H diffusion along the Σ17 (530)[001] symmetric tilt grain boundary in bcc Mo by RPBE (remark: the same calculation in r2SCAN missed its lab check) -> ΔE_sub of H relative to the most stable H state there 1.23 eV, excess energy of H on an interstitial site over the most favorable H configuration there 0.00 eV